Computed values

PBEsol+SOC run on M'-type GdTaO4, Ta-site La, 1 in 4 (remark: doubtful) finished: total spin moment m_s of the cell = 25.83 μB, maximum atom-resolved spin moment = 6.721 μB, maximum magnitude of the site-projected orbital moment = 0.014 μB
mBEEF run on C2 Mg1 [P42/mnm], Mg-site Cl, 1 in 16 finished: total spin moment m_s of the cell = 1 μB, maximum atom-resolved spin moment = 0.310 μB
r2SCAN run on Ni1 O4 S1 [Cmcm], neutral Ni antisite on the S site, 36-atom cell (remark: not the ground state; doubtful) finished: total spin moment m_s of the cell = 14 μB
BEEF-vdW run on Mg5Ni3O8 [R-3m], neutral O vacancy (next to 3 Mg and 3 Ni), 32-atom cell finished: total spin moment m_s of the cell = 10.1 μB, maximum atom-resolved spin moment = 1.525 μB
optB86b-vdW run on Ga1 Ni1 Pt2 [P4/mmm], Ga-site Al, 1 in 8 (remark: doubtful: the cells may be in different spin or electronic states, so their differences needn't come from the stated change) finished: total spin moment m_s of the cell = 4.021 μB
r²SCAN+D3(BJ) run on CaZrF6 [Cmme], neutral Ca vacancy, 32-atom cell finished: total spin moment m_s of the cell = 2 μB, maximum atom-resolved spin moment = 0.473 μB
optB88-vdW run on wolframite-type ScTaO4, Sc-site Cu, 1 in 4 finished: total spin moment m_s of the cell = 2 μB, maximum atom-resolved spin moment = 0.865 μB
HLE17 run on Ag1 Cr2 H4 O10 Sc1 [P-1], neutral O vacancy defect (site 3 of 5), 36-atom cell finished: total spin moment m_s of the cell = 2 μB
PBE0-1/3 run on FeVO4 [I-4m2], Cl substituting for O, 1 in 16 finished: total spin moment m_s of the cell = 1 μB, maximum atom-resolved spin moment = 4.189 μB
r²SCAN+D3(BJ) run on Cd5 S6 Zn1 [Pm], neutral Cd vacancy defect (site 2 of 5), 24-atom cell (remark: doubtful: the moment doesn't fit the electron count, so bands are partly filled on this k-mesh) finished: total spin moment m_s of the cell = 1.65 μB, maximum atom-resolved spin moment = 0.357 μB
WC run on Al1 F1 O4 Se1 [P-1], neutral F vacancy defect, 28-atom cell finished: total spin moment m_s of the cell = 1 μB
SCAN+rVV10 run on Na3 O4 Pu1 [Fmmm], neutral interstitial Ar, 32-atom cell finished: total spin moment m_s of the cell = 12 μB, maximum atom-resolved spin moment = 3.238 μB